Within DFT-r2SCAN, a Ga atom (bonded to 4 O; 3.02 Å from the defect) at an O vacancy holding one H (charge -1; as H on metal; the missing O was bonded to 3 Ga; nearest metals Ga at 1.7 Å, Ga at 1.8 Å, Ga at 2.2 Å, In at 3.2 Å and Ga at 3.4 Å) in non-crystalline In-Ga oxide of metal composition In:Ga = 1:5 (remark: not checked against measurements; a learned potential made the glass; metals trap two of the electrons, and in HSE06 such forms are almost never as stable as charge +1; without the cell's charged background, about 0.2 eV higher per unit of positive charge; with the core hole its sign may differ) is found to have an initial-state Ga 1s core-level shift (CLS) from the mean Ga binding energy in the defect-free film of -0.23 eV and a ΔE<sub>B</sub>(Ga 1s, initial state) with respect to the same site in the defect-free cell of 0.04 eV. A Ga atom (with a share of the trapped electrons; neighbours O at 1.84, 1.89 and 2.04 Å; H at 2.20 Å; nearest metal Ga at 2.39 Å; 1.92 Å from the defect) at an O vacancy holding one H (charge -1; as H on metal; the missing O was bonded to 3 Ga; nearest metals Ga at 1.9 Å, Ga at 2.0 Å, Ga at 2.5 Å, Ga at 2.9 Å and Zn at 3.0 Å) in non-crystalline Ga-Zn oxide of metal composition Ga:Zn = 5:1 was studied in DFT-r2SCAN (remark: not checked against measurements; a learned potential made the glass; metals trap two of the electrons; includes a lasting rearrangement of the glass; without the cell's charged background, about 0.2 eV higher per unit of positive charge; with the core hole its sign may differ), where its initial-state Ga 1s core-level shift (CLS) from the mean Ga binding energy in the defect-free film equals -0.47 eV and its ΔE<sub>B</sub>(Ga 1s, initial state) with respect to the same site in the defect-free cell equals -0.32 eV. A Ga atom (neighbours O at 1.81, 1.86 and 1.86 Å; H at 1.69 Å; nearest metal Ga at 3.01 Å; 1.69 Å from the defect) at an O vacancy holding one H (charge +1; as H on metal; the missing O was bonded to 3 Ga; nearest metals Ga at 1.8 Å, Ga at 1.9 Å, Ga at 2.8 Å, Ga at 3.5 Å and Ga at 3.7 Å) in non-crystalline Ga-Zn oxide of metal composition Ga:Zn = 2:1 was studied in DFT-r2SCAN (remark: not checked against measurements; a learned potential made the glass; includes a lasting rearrangement of the glass; without the cell's charged background, about 0.2 eV higher per unit of positive charge; with the core hole its sign may differ), where its initial-state Ga 1s core-level shift (CLS) from the mean Ga binding energy in the defect-free film equals 0.82 eV and its ΔE<sub>B</sub>(Ga 1s, initial state) with respect to the same site in the defect-free cell equals 0.38 eV.